According to r2SCAN meta-GGA, the (001) surface plane of Ni2Pt in C2/m (half a layer of Ni termination above Pt) has a direction-averaged surface stress (tensile positive) of 1.9 N/m.

At the r²SCAN+rVV10 level, the (021) surface of TiTe5 in Cmcm (ending in half a plane of Te over half a plane of Te and Te) shows a direction-averaged surface stress (tensile positive) of 0.2 N/m.

According to r2SCAN meta-GGA, the (10-10) surface plane of Zr in P63/mmc (Zr termination above 2 Zr) has a direction-averaged surface stress (tensile positive) of 1.4 N/m.

At the r2SCAN meta-GGA level, the (110) surface plane of Zr3Al2O in P4132 (half a layer of Zr2O2 termination above Zr) shows a direction-averaged surface stress (tensile positive) of 0.8 N/m.